Simulation summary

AsHHgSr [#156] / MACE-MPA-0+D3(BJ) (machine-learned potential) / bulk modulus K 50 GPa
SiSn [#187], P = 1 GPa / PET-OMAD-S (machine-learned potential) (remark: without LO-TO splitting) / ω_max(Γ) 433 cm^-1
MgGeN2 (magnesium germanium nitride) [#166], (10-10)-plane biaxial strain: -1% / PET-OMat-S+D3(BJ) (machine-learned potential) / strain energy 2.681 meV atom⁻¹ / average of the two in-plane principal stresses (tension taken as positive) -4.585 GPa
Al3Cu2 [#164], +1% uniaxial strain parallel to [11-20] / r²SCAN (remark: without LO-TO splitting) / ω_max(Γ) 360 cm^-1
BaCa4Cd [P4/mmm] / GGA-PBEsol (remark: without LO-TO splitting) / ω_max(Γ) 172 cm^-1
MnPtCu2 [I4/mmm], +1.5% uniaxial strain along [110] / PET-OMat-S (machine-learned potential) / frequency of the lowest Γ-point optical mode (negative values denote imaginary frequencies) 139.2 cm^-1
CrC (chromium monocarbide) [#225], (110)-plane biaxial strain: +1.6% / revTPSS / density of states within about 0.2 eV of the Fermi energy 0.739 states/eV per atom / mean Fermi speed 2.487 10⁵ m/s / spin polarization around the Fermi energy 61.49 % / largest single-site spin moment (m_max) 1.867 μB
Ga2ZnGeO6 [R3] / r²SCAN+D3(BJ)-ATM (remark: without LO-TO splitting) / ω_max(Γ) 708 cm^-1